Simulation summary

[DFT (r2SCAN)] CaFe2O4-type BaLa₂O₄, (100)-oriented surface, terminated by half a layer of Ba over O, from the bulk band edges: IP = 3.62 eV
[DFT (r2SCAN)] triclinic ordered Hf₀.₇₅Ti₀.₂₅O₂ (P-1), hole self-trapping: self-trapping energy = 0.32 eV, energy level above the valence band maximum = 0.96 eV, lattice distortion energy = 0.64 eV
[hybrid DFT (HSE06)] orthorhombic K₂PtTe₂ (Immm), (010)-oriented surface, terminated by Te over K₂Pt, from the bulk band edges: electron affinity = 3.72 eV
[r2SCAN+rVV10 with HSE06 band edges] tetragonal MgCdZn₂Te₄ (I-42m), cobalt-for-magnesium substitution (remark: further charges may be stable): unpaired electron count at charge 0 = 3, unpaired electron count at charge -1 = 2
[r2SCAN+rVV10 with HSE06 band edges] CdIn2GeAs4 (I-42m), Mg on In's site, in the growth that favours it most: ΔEf(q = 0) with the Fermi energy at the VBM = 0.70 eV, ΔEf(q = -1) with the Fermi energy at the VBM = 0.72 eV
[hybrid DFT (HSE06)] orthorhombic Zn₂InPN₄ (Pmn2₁), (120)-oriented surface, terminated by Zn over N, In (out of InN), N (out of InN) and ZnPN₂, from the bulk band edges: IP = 5.59 eV
[hybrid DFT (HSE06)] M'-type TmTaO₄, (001)-oriented surface, terminated by half a layer of O over half a layer of O and O, from the bulk band edges (remark: 4f levels left out): electron affinity = 3.12 eV
[DFT (r2SCAN)] orthorhombic ZrMnP (Pnma), (001)-oriented surface, terminated by Mn over P: work function φ = 3.85 eV